Computed values

tetragonal CsN3 (I4/mcm) | PBEsol | frequency of the lowest Γ-point optical mode (negative values denote imaginary frequencies): 49.85 cm-1 | average high-frequency dielectric constant: 2.722 | polarization-averaged long-wavelength refractive index: 1.650 | birefringence Δn (n_e − n_o): -0.186
V2HfWS8 (Pmm2) | HSE06+D3(BJ) | frequency of the lowest Γ-point optical mode (negative values denote imaginary frequencies): 32.14 cm-1
B1 Ga1 N1 P1 (P3m1, #156), -2.4% biaxial strain in the (0001) plane | PBEsol | frequency of the lowest Γ-point optical mode (negative values denote imaginary frequencies): 157.3 cm-1 | average κ_L at 300 K: 180.6 W m-1 K-1 | κ_lat ⊥ c at 300 K: 210.1 W m-1 K-1 | κ_L along the c axis at 300 K: 121.8 W m-1 K-1 | average lattice thermal conductivity of the isotopically pure crystal at 300 K: 195.8 W m-1 K-1
In1 Ta3 (P4/mmm, #123) | HSE06 | frequency of the lowest Γ-point optical mode (negative values denote imaginary frequencies): 112.3 cm-1